We ran PBEsol + harmonic transition-state theory on rescaled r2SCAN geometries and vibrations on interstitial H (H_i) diffusion in purple plague (AuAl2) in Fm-3m, #225 (over-barrier hopping only, P_H2 = 1 bar, extrapolated from the dilute limit, compound precipitation ignored) (remark: not checked against measurements; rough, as the barrier is comparable to kT) and found that its log₁₀[Φ/(atoms m⁻¹ s⁻¹)] at 100 °C is 5.8, its log₁₀[Φ/(atoms m⁻¹ s⁻¹)] at 400 °C is 11.7 and its log₁₀[Φ/(atoms m⁻¹ s⁻¹)] at 800 °C is 14.4.
When [MoO2Cl2(H2O)2] = [MoO2Cl2(OH)(H2O)]⁻ + H⁺ in aqueous solution is calculated with ωB97M-V/SMD//B3LYP-D4 with 12 explicit outer waters plus a DLPNO-CCSD(T) correction found without them (remark: the same calculation in ωB97M-V/SMD missed its lab check; the method's mean absolute error on like measurements is 1.9 log units), the dissociation constant (pKa, 25 °C) is 4.0.
We ran PBEsol on r2SCAN geometries on Ti diffusing by the vacancy mechanism in nickel monoaluminide (NiAl) in Pm-3m, #221 (on the Ni sublattice, in a pair with one Ni vacancy) (remark: not checked against measurements; an upper bound; activation energies built on it missed their lab check) and found that its migration energy for three-dimensional diffusion is 2.71 eV and its peak energy of the highest impurity–vacancy exchange step, measured from the most strongly bound impurity–vacancy pair is 1.42 eV.
We ran HSE06-D3(BJ)//r2SCAN+rVV10 on the reaction C (adatom) + Ge (top layer) → C (top layer) + Ge (adatom) (incorporation of an adatom) on adsorbate-free Ge(001)-(2×1) (cell cross-section 2.56 nm² parallel to the surface) (remark: not checked against measurements; includes a rearrangement of the surface) and found that its energy of incorporation, negative when favorable is -0.83 eV.
When the reaction Mo((CH3)3CN)(N(CH3)2)* → Mo((CH3)3CN)* + N(CH3)2* on Mo(110) is calculated with r2SCAN+rVV10//rev-vdW-DF2 (remark: this method puts whole depositions too far uphill; a bond is so stretched that an adsorbate may be little more than its pieces; a ligand is bound by another atom than usual), the reaction energy at infinite separation of the adsorbed species is -0.10 eV.
We ran LAK on r2SCAN geometries on an O atom (bonded to 3 Ga; 3.26 Å from the defect) at an O vacancy (charge +2; the missing O was bonded to 3 Ga; nearest metals Ga at 2.4 Å, Ga at 2.4 Å, Ga at 3.0 Å, Ga at 3.2 Å and Ga at 3.5 Å) in amorphous Ga2O3 (remark: such values missed their lab check; a learned potential made the glass; includes a lasting rearrangement of the glass) and found that its NQCC C_Q for ¹⁷O is 3.83 MHz.
When gaseous Zn(nPr) (name: propylzinc) is calculated with ωB97X-D3(BJ), the zero-point energy EZP is 2.519 eV.
When an isolated pair of neutral Mo and Au atoms (lowest electronic state found, the interaction energy over the bare nuclei's repulsion) is calculated with scalar-relativistic r2SCAN (remark: not checked against measurements), the φ(r = 0.35 Å) is 0.0810, the φ(r = 0.4 Å) is 0.0636, the φ(r = 0.45 Å) is 0.0498, the φ(r = 0.5 Å) is 0.0394, the φ(r = 0.6 Å) is 0.0258 and the φ(r = 0.7 Å) is 0.0175.